First-principles data

compound, case, functional, remark, min. Hf-O bond distance [Å], longest Hf–O bond length [Å], hafnium–chlorine bond distance to the adsorbate [Å]
hydroxylated m-HfO2(-111) with terminal and bridging OH coverages of 2.3 and 2.3 nm⁻², "surface Hf atom (bonded to 6 O, and to Cl of the adsorbate; 1.6 Å below the adsorbate-free surface's top heavy atom; one of 2 alike) beside the adsorbed product of the step O-H* + TaCl5 → O-TaCl4* + HCl, surface coverage 0.76 nm⁻²", r2SCAN+rVV10, the product may have lower forms, 1.98, 2.43, 2.59